## In2Te5 in C2/m
r2SCAN+rVV10 results
highest phonon frequency ω_max: 206 1/cm

## orthorhombic TiNiGe in Pnma, No. 62
DFT (r2SCAN) results
remark: may be too low, without LO-TO splitting
highest phonon frequency ω_max: 319 1/cm

## monoclinic Na5Hf2F13 in C2/m, No. 12
DFT (r2SCAN) results
highest phonon frequency ω_max: 596 1/cm
highest zone-centre LO frequency: 596 1/cm
first moment of the normalized phonon density of states: 256 1/cm
Debye temperature ΘD based on the mean phonon frequency ⟨ω⟩: 492 K
widest phononic band gap: 21 1/cm
ZPE: 47.7 meV per atom

## tetragonal Cu2BeSiSe4 in I-42m, No. 121
DFT (r2SCAN) results
highest phonon frequency ω_max: 522 1/cm
highest zone-centre LO frequency: 522 1/cm
first moment of the normalized phonon density of states: 210 1/cm
Debye temperature ΘD based on the mean phonon frequency ⟨ω⟩: 402 K
widest phononic band gap: 113 1/cm
ZPE: 39.0 meV per atom

## tetragonal DyBi2O4Cl in P4/mmm, No. 123
DFT (r2SCAN) results
highest phonon frequency ω_max: 593 1/cm
first moment of the normalized phonon density of states: 260 1/cm
Debye temperature ΘD based on the mean phonon frequency ⟨ω⟩: 498 K
widest phononic band gap: 0 1/cm
ZPE: 48.3 meV per atom
isochoric specific heat capacity (298 K): 0.250 J g⁻¹ K⁻¹

## tetragonal FrBr2 in I4/mmm, No. 139
r2SCAN+rVV10 results
highest phonon frequency ω_max: 218 1/cm
first moment of the normalized phonon density of states: 70 1/cm
Debye temperature ΘD based on the mean phonon frequency ⟨ω⟩: 134 K
widest phononic band gap: 70 1/cm
ZPE: 13.0 meV per atom
isochoric specific heat capacity (298 K): 0.193 J g⁻¹ K⁻¹

## MnTiVSe4 in Cm
DFT (r2SCAN) results
remark: may be too low, without LO-TO splitting
highest phonon frequency ω_max: 319 1/cm

## BaCuTe2O7 in Ama2
DFT (r2SCAN) results
highest phonon frequency ω_max: 785 1/cm
highest zone-centre LO frequency: 785 1/cm
first moment of the normalized phonon density of states: 343 1/cm
Debye temperature ΘD based on the mean phonon frequency ⟨ω⟩: 659 K
widest phononic band gap: 13 1/cm
ZPE: 63.8 meV per atom

## orthorhombic KP4N7 in Pnma, No. 62
DFT (r2SCAN) results
highest phonon frequency ω_max: 1360 1/cm
highest zone-centre LO frequency: 1360 1/cm
first moment of the normalized phonon density of states: 591 1/cm
Debye temperature ΘD based on the mean phonon frequency ⟨ω⟩: 1134 K
widest phononic band gap: 145 1/cm
ZPE: 109.9 meV per atom

## rhombohedral NdZnPO in R-3m, No. 166
DFT (r2SCAN) results
highest phonon frequency ω_max: 533 1/cm
highest zone-centre LO frequency: 532 1/cm
first moment of the normalized phonon density of states: 233 1/cm
Debye temperature ΘD based on the mean phonon frequency ⟨ω⟩: 446 K
widest phononic band gap: 21 1/cm
ZPE: 43.3 meV per atom

## tetragonal SrAu2O4 in I4_1/a, No. 88
DFT (r2SCAN) results
highest phonon frequency ω_max: 674 1/cm
highest zone-centre LO frequency: 674 1/cm
first moment of the normalized phonon density of states: 325 1/cm
Debye temperature ΘD based on the mean phonon frequency ⟨ω⟩: 624 K
widest phononic band gap: 90 1/cm
ZPE: 60.5 meV per atom

## monoclinic NH4V(NH3)O(PO4) in P2_1, No. 4
r2SCAN+U+rVV10 results
highest phonon frequency ω_max: 3502 1/cm
highest zone-centre LO frequency: 3502 1/cm
first moment of the normalized phonon density of states: 1054 1/cm
Debye temperature ΘD based on the mean phonon frequency ⟨ω⟩: 2021 K
widest phononic band gap: 1323 1/cm
ZPE: 195.9 meV per atom

## orthorhombic SrCaAl4O8 in Imm2, No. 44
DFT (r2SCAN) results
highest phonon frequency ω_max: 975 1/cm
highest zone-centre LO frequency: 975 1/cm
first moment of the normalized phonon density of states: 434 1/cm
Debye temperature ΘD based on the mean phonon frequency ⟨ω⟩: 832 K
widest phononic band gap: 0 1/cm
ZPE: 80.6 meV per atom

## chalcopyrite MgSnAs2
r2SCAN+rVV10 results
highest phonon frequency ω_max: 309 1/cm
highest zone-centre LO frequency: 309 1/cm
first moment of the normalized phonon density of states: 175 1/cm
Debye temperature ΘD based on the mean phonon frequency ⟨ω⟩: 336 K
widest phononic band gap: 40 1/cm
ZPE: 32.5 meV per atom

## orthorhombic Li3AlBi2 in Ibam, No. 72
DFT (r2SCAN) results
remark: may be too low, without LO-TO splitting
highest phonon frequency ω_max: 371 1/cm

## cubic Laves phase CaPd2
DFT (r2SCAN) results
highest phonon frequency ω_max: 251 1/cm
first moment of the normalized phonon density of states: 138 1/cm
Debye temperature ΘD based on the mean phonon frequency ⟨ω⟩: 265 K
widest phononic band gap: 0 1/cm
ZPE: 25.7 meV per atom
isochoric specific heat capacity (298 K): 0.284 J g⁻¹ K⁻¹